First-principles data

## rhombohedral KPF6(11-20) surface (R-3, no. 148), thickness t = 11.0 Å
GGA-PBEsol results
VBM depth below vacuum: 9.15 eV

## orthorhombic magnesium zinc sulfide (MgZnS2) (Pnma, no. 62), (1 0 0) slab, thickness t = 9.4 Å
LDA results
VBM depth below vacuum: 5.90 eV

## SrZnO2 (R-3m), (11-20) surface, 7.6 Å film
EV93 results
VBM depth below vacuum: 4.18 eV

## B-Ta2O5 (C2/c), (001) surface, 13.4 Å film
GGA-PBEsol results
VBM depth below vacuum: 8.44 eV